First-principles data

| compound | space group | system | theory | remark | result |
|---|---|---|---|---|---|
| YSe (100) on MgCN2 (01-12) | - | - | r²SCAN+rVV10 | - | minimum distance across the interface d_min 2.54 Å; interfacial dipole energy 0.441 eV |
| CaI2/SbI3 vdW heterojunction | - | - | HSE06 with r²SCAN's spin-orbit shift | - | calculated E_g(SbI3) 2.42 eV; calculated E_g(CaI2) 4.65 eV |
| P6/mmm YSi2(11-20) on Fmmm Cs2P3(111) | - | - | r²SCAN+rVV10 | - | minimum distance across the interface d_min 3.02 Å; interfacial dipole energy 1.56 eV |
| tetragonal MoO2 (100)/AgI (110) stack | - | - | r²SCAN+rVV10 with HSE06 band edges | this method failed a lab check: a barrier's change between two metals on one substrate | Schottky barrier height for electrons 1.98 eV; Schottky barrier height for holes 0.297 eV |
| Nb (110) coating on LaAlO3 (10−10) | - | - | r²SCAN+rVV10 with HSE06 band edges | - | Schottky barrier height for electrons 1.30 eV |
| CaO (100) on RuSi (100) | - | - | r²SCAN+rVV10 | - | work of separation W_sep 1.47 J m-2; minimum distance across the interface d_min 2.26 Å; interfacial dipole energy -1.88 eV |
| CuAl (001) on RbTbS2 (10-14) | - | - | r²SCAN+rVV10 | - | minimum distance across the interface d_min 2.25 Å; interfacial dipole energy 1.49 eV |
| ordered Sn0.5Ge0.5 | F-43m | partner: Zn(0001), face: (1 1 0) | a learned potential, on a structure that it relaxed and DFT didn't | - | adhesion work with the zinc (0001) surface predicted by a machine-learned interatomic potential on its own optimized geometry, without DFT optimization 1.00 J m-2; wetting ratio with the zinc (0001) surface predicted by a machine-learning force field on a geometry optimised by that force field and not by DFT 0.83; specific interfacial energy with the (0001) face of zinc from an ML force field (geometry optimised by the force field rather than DFT) 0.61 J m-2 |
| CuBa2O3 | Immm | - | DFT (r2SCAN) | - | highest magnetic moment on any atom 0.41 Bohr magnetons; magnetization 0.00 T; FM stabilisation energy against the most favourable competing order -51 meV per magnetic atom |
| Au (111) on RbLuS2 (0001) | - | - | r²SCAN+rVV10 | - | minimum distance across the interface d_min 3.42 Å; interfacial dipole energy 3.59 eV |
| I4/mcm Ir3Si(101) on C2/m Y2Si2O7(110) | - | - | r²SCAN+rVV10 | - | minimum distance across the interface d_min 1.79 Å; interfacial dipole energy 0.917 eV |
| Pd (100) on InN (11-20), coincidence cell 4 | - | - | r²SCAN+rVV10 | this method failed a lab check: work of separation | work of separation W_sep 2.39 J m-2 |
| LaZn (110) on HoAuSn (110) | - | - | r²SCAN+rVV10 | - | minimum distance across the interface d_min 2.60 Å; interfacial dipole energy -0.888 eV |
| α-In2Se3 monolayer (tetrahedral In down) on a Ru (0001) electrode | - | - | r²SCAN+rVV10 with HSE06 band edges | the sheet didn't stay whole; this method failed a lab check: a barrier's change between two contacts, against spectra | Schottky barrier height for electrons -0.0253 eV; Schottky barrier height for holes 1.56 eV |
| LiF (100) on Cu2ZnSnS4 (100) | - | - | r²SCAN+rVV10 | - | work of separation W_sep 0.149 J m-2 |
| Pnma ThS2(001) on R-3m YOF(0001) | - | - | r²SCAN+rVV10 | - | work of separation W_sep 0.619 J m-2; minimum distance across the interface d_min 2.27 Å; interfacial dipole energy 1.27 eV |
| Ti2GaC (0001) on MgAs4 (100) | - | - | r²SCAN+rVV10 | - | minimum distance across the interface d_min 2.44 Å |
| In0.5Ga0.5As0.3125P0.6875/In0.25Al0.4375Ga0.3125As heterostructure on a (001) In0.25Al0.75As substrate | - | - | HSE06 + SOC | - | CBM of In0.25Al0.4375Ga0.3125As relative to In0.5Ga0.5As0.3125P0.6875 0.141 eV; VBM of In0.5Ga0.5As0.3125P0.6875 relative to In0.25Al0.4375Ga0.3125As -0.00714 eV; calculated E_g(In0.5Ga0.5As0.3125P0.6875) 1.41 eV; calculated E_g(In0.25Al0.4375Ga0.3125As) 1.54 eV |
| Zr2InN (0001) on Mg (0001) | - | - | r²SCAN+rVV10 | - | work of separation W_sep 2.51 J m-2; minimum distance across the interface d_min 2.94 Å; ΔΦ (Zr2InN relative to Mg) 0.709 eV |
| PdF4 (100) on hexagonal MoTe2 (0001) | - | - | r²SCAN+rVV10 | - | work of separation W_sep 0.928 J m-2; minimum distance across the interface d_min 2.49 Å; interfacial dipole energy 5.43 eV |
| Al0.4375Ga0.5625As0.75Sb0.25/AlAs1−xSbx (x = 0.25) heterostructure on a (001) InP substrate | - | - | HSE06 + SOC | - | CBM of AlAs0.75Sb0.25 relative to Al0.4375Ga0.5625As0.75Sb0.25 -0.0502 eV; VBM of Al0.4375Ga0.5625As0.75Sb0.25 relative to AlAs0.75Sb0.25 0.290 eV; calculated E_g(Al0.4375Ga0.5625As0.75Sb0.25) 1.26 eV; calculated E_g(AlAs0.75Sb0.25) 1.50 eV |
| phosphorene/MoSe2 vdW heterojunction | - | - | r²SCAN+rVV10 | - | interlayer adhesion energy 18.5 meV Å⁻²; interface spacing 3.51 Å; interface dipole potential step 0.0332 eV |
| P4132 Nb3Al2C(100) on Pna21 CdP2(010) | - | - | r²SCAN+rVV10 with HSE06 band edges | this method failed a lab check: a barrier's change between two metals on one substrate | Schottky barrier height for electrons 1.31 eV; Schottky barrier height for holes 0.809 eV |
| InP (110) covered by Ag2SO4 (011) | - | - | r²SCAN+rVV10 with HSE06 band edges | - | VBM of Ag2SO4 relative to InP -1.56 eV; CBM of Ag2SO4 relative to InP 0.221 eV |
| Ge (100) covered by PbZrO3 (100), coincidence cell 3 | - | - | r²SCAN+rVV10 with HSE06 band edges | - | VBM of PbZrO3 relative to Ge -2.11 eV; CBM of PbZrO3 relative to Ge 0.754 eV |
| Ca3LaAu2 | Pmc21 | - | DFT (r2SCAN) | - | ΔH_f -0.62 eV per atom |
| amorphous SiO2/HfO2 gate stack with 75% W–25% La oxide dipole layer | - | - | DFT (r2SCAN) | a learned potential made the glass | threshold voltage shift ΔV_th -0.346 V; increase in total thickness (Δd) 4.04 Å; energy per cation with respect to the bulk crystalline oxide -0.216 eV |
| MoSeTe on ZrS2 | - | - | r²SCAN+rVV10 with HSE06 band edges | unreliable, as it has next to no gap; this method failed a lab check: barrier for holes | VBM of ZrS2 relative to MoSeTe -1.60 eV |
| W4Ti | C2/m | - | DFT (r2SCAN) | - | minimum matching area on AlN(0001) within 2% lattice mismatch 75 Å²; misfit strain for the best simple lattice match to AlN(0001) 13.4 % |
| Cu (100)/InGaN2 (100) [wurtzite (11-20)] stack | - | - | r²SCAN+rVV10 with HSE06 band edges | this method failed a lab check: a barrier's change between two metals on one substrate | Schottky barrier height for electrons 0.264 eV; Schottky barrier height for holes 1.33 eV |
| Cu (100) on ScAs (100) | - | - | r²SCAN+rVV10 | - | work of separation W_sep 2.03 J m-2; minimum distance across the interface d_min 2.49 Å; ΔΦ (Cu relative to ScAs) 0.338 eV |
| As (0001) on Ti3Al (0001) | - | - | r²SCAN+rVV10 | - | work of separation W_sep 2.34 J m-2; minimum distance across the interface d_min 2.41 Å; ΔΦ (As relative to Ti3Al) 0.0675 eV |